(100) AgGaLa₆ surface in I4/mmm, no. 139, 13.3 Å film / LDA (remark: doubtful: it includes the strain energy of another functional's geometry) / surface energy σ: 0.84 J/m²
OsSi₃Th in I4mm, no. 107, point defect Vac_Os×, 25-atom cell / HSE06 / electronic density of states near the Fermi level (within about 0.4 eV): 0.304 states/eV per atom
Au₆CuInSn₈ in P3̄m1, no. 164, point defect Al_Sn (site 2 of 4), 1 in 24 / r2SCAN+SOC (remark: doubtful) / electronic density of states near the Fermi level (within about 0.4 eV): 0.333 states/eV per atom
Fe₃RuY₂ in P6₃/mmc, no. 194, point defect Zr_Y, 25% Zr / MS1 / electronic density of states near the Fermi level (within about 0.4 eV): 0.845 states/eV per atom / spin polarization near EF: -19.73 % / M_tot per cell: 11.97 μ_B / max. atomic spin moment ms: 2.218 μ_B
ordered Hf₀.₅Zr₀.₅Ta₂ in F4̄3m, no. 216, point defect Na_Hf, 1 in 4 / PBEsol / electronic density of states near the Fermi level (within about 0.4 eV): 1.342 states/eV per atom
(100) ordered In₀.₈Al₀.₂P₀.₂Sb₀.₈ surface in Imm2, no. 44, 4.4 Å film / PBEsol / surface energy σ: 0.40 J/m²
SrCaHgAs2 in Cmc21, (010) surface, 17.0 Å film / SG4 / CBM depth below vacuum: 2.29 eV
TiNb4Ge3 in I4/mcm, (101) surface, 11.2 Å film / r²SCAN / electronic density of states near the Fermi level (within about 0.2 eV): 0.625 states/eV per atom